MgIn2 [I4/mmm], uniaxially strained by +3% along [110] by vdW-DF-cx → computed band gap 0.00 eV
Fe5Cu2Ni [R-3m], on the lattice of Ru5Cu2Ni by PBEsol → computed band gap 0.00 eV
Ti3Ru4Ni2Al3 [P-3m1], P-3m1 chemical order, 33% hetero-pairs by PBEsol → mean atomic volume 13.3 A^3/atom
VCrMnGe [F-43m], -3.6% uniaxial strain along [110], other dimensions held by r2SCAN-L (remark: doubtful) → density of electronic states g(E) within roughly 0.2 eV on either side of the Fermi level 0.641 states/eV per atom, mean Fermi velocity ⟨vF⟩ 2.214 10⁵ m/s, electron spin polarization in an energy window around EF -91.96 %, largest local magnetic moment (spin contribution) 1.499 Bohr magnetons
IrRu3 [C2/m] by r2SCAN → average distance from the Ru site to its 12 nearest neighbors 2.689 Å
Co4Ni3Ga [I4/mmm], under biaxial strain of -1% in the (001) plane by PBEsol → mean atomic volume 10.6 A^3/atom
In2BiAs [P-4m2] by r2SCAN → mean atomic volume 33.3 A^3/atom
Mo2Cr3C2 [C2/m], +1.2% uniaxial strain along [100] by r2SCAN → E_strain 1.254 meV/atom, uniaxial normal stress (compression negative) 3.631 GPa
LuRh2Ni [P4/mmm], keeping the LuPt2Ni lattice by WC → density of electronic states g(E) within roughly 0.2 eV on either side of the Fermi level 1.306 states/eV per atom, mean Fermi velocity ⟨vF⟩ 2.938 10⁵ m/s, largest local magnetic moment (spin contribution) 0.000 Bohr magnetons
Ti8NiHg3 [P4/mmm] by HISS → density of electronic states g(E) within roughly 0.4 eV on either side of the Fermi level 0.588 states/eV per atom
C3H3BrN2O3 [P2_1/m] by HISS → computed lowest direct band-gap energy E_dir 4.694 eV
Pd3Ni13 [P-6m2], under an applied pressure of 5 GPa by HSE06 → density of electronic states g(E) within roughly 0.4 eV on either side of the Fermi level 0.392 states/eV per atom, electron spin polarization in an energy window around EF -49.41 %, largest local magnetic moment (spin contribution) 1.108 Bohr magnetons
Cd7Se3Te4 [R3m], strained +2.4% in shear between [1-100] and [0001] by r2SCAN → mean nearest-neighbour distance 2.728 Å, smallest first-neighbour distance of tellurium 2.799 Å, first-shell Te bond distance (max.) 2.839 Å
Y2C3N6 [C2/m] by LDA (remark: doubtful: it includes the strain energy of another functional's geometry) → ΔEf -1.01 eV per atom
CdSr2IrO5 [Immm] by r2SCAN → density of electronic states g(E) within roughly 0.2 eV on either side of the Fermi level 0.248 states/eV per atom
LiNiO6I [P312] by HSE06 → computed band gap 3.02 eV